Calculated properties

* HgZn2SSe2 in Cm, (010) surface, 4.0 Å film: WC surface energy 0.37 J/m²
* Ba₃In₂O₄S₂ in I4/mmm, (101) face, 12.7 Å thick film: r2SCAN+D3(BJ)-ATM surface energy 0.90 J/m²
* Pd (palladium) in R3̄m, (0001) face, 6.8 Å thick film: PBEsol surface energy 1.64 J/m² [lab value: Pd (fcc, Fm-3m): mean surface energy 2.1 J/m²]
* Ti2CAs in R-3m, (11-20) surface, 4.8 Å film: PET-OMAD-S (machine-learned potential) surface energy 2.25 J/m²
* Mn₂Pt₅Zn in Pbam, (100) face, 10.9 Å thick film: MACE-MPA-0 (machine-learned potential) surface energy 1.94 J/m²
* Ba₂SnBi₂ in Immm, (001) face, 10.2 Å thick film: mBEEF (remark: doubtful: it includes the strain energy of another functional's geometry) surface energy 0.64 J/m²
* Ba₂Au₂Sn in Immm, (010) face, 9.6 Å thick film: PET-OMat-S (machine-learned potential) surface energy 0.39 J/m²
* Ba₄Sr₃Ca₂ in C2/m, (100) face, 9.0 Å thick film: HISS+SOC (remark: doubtful: it includes the strain energy of another functional's geometry) surface energy 0.37 J/m²